Simulation summary

compound	symmetry	method	theoretical minimum vertical gap between the valence and conduction bands [eV]	volumetric mass density [g cm⁻³]	energy relative to the most stable decomposition products [meV per atom]
CsBAsO4F	P213	HSEsol	6.80	4.05	-39